First-principles data

Y2ZrP3 (I4/mmm), (100) surface, 7.7 Å film | vdW-DF3-opt1 | work function Φ 3.88 eV
Ca3Pd4Bi2(110) (C2/m, no. 12), t_film = 8.4 Å | HSEsol+SOC | work function Φ 3.59 eV
OsTlOCl4 (C2/m, no. 12), 2D form, 2 layers thick | r²SCAN+rVV10 (remark: doubtful) | work function Φ 6.70 eV
CrAl4(110) (I4/m, no. 87), t_film = 9.1 Å | HISS (remark: doubtful) | work function Φ 4.41 eV
HfNbCSn(11-20) (P-3m1, no. 164), t_film = 6.5 Å | r²SCAN+SOC | work function Φ 3.74 eV
Nb3VGa2C2(11-20) (P3m1, no. 156), t_film = 7.7 Å | r²SCAN+D3(BJ) | work function Φ 3.59 eV
Ru3RhAl4(100) (I4/mmm, no. 139), t_film = 10.5 Å | DFT (LDA) | work function Φ 4.89 eV
Ti3Te, (111) film, about 7 Å thick | DFT-PBEsol | work function Φ 3.94 eV
Rh2Ni3, slab cut parallel to the (001) plane, approximately 13 Å thick, {110} in cubic notation, with copper replacing the outermost nickel | DFT (r2SCAN) (remark: doubtful) | work function Φ 4.72 eV
Y5Bi4Se (I4/m), (110) surface, 6.9 Å film | DFT-PBEsol | work function Φ 3.88 eV
MgZrNi2(010) (Amm2, no. 38), t_film = 10.1 Å | hybrid DFT (HSE06) | work function Φ 3.74 eV
Y2ScCu3(101) (P4/mmm, no. 123), t_film = 6.4 Å | DFT (r2SCAN) | work function Φ 3.40 eV
Cu7Al3 (C2/m), (110) surface, 10.7 Å film | hybrid DFT (HSE06) | work function Φ 4.44 eV
CaPt2AlSi(100) (P4/nmm, no. 129), t_film = 16.5 Å | optB86b-vdW | work function Φ 4.03 eV
Ba2SrMg(110) (P4/mmm, no. 123), t_film = 18.3 Å | hybrid DFT (HSE06) (remark: doubtful: the differences between the cells may be largely numerical noise or rounding) | work function Φ 2.53 eV
LaCoZn(10-10) (P-62m, no. 189), t_film = 6.1 Å | DFT-PBEsol | work function Φ 2.76 eV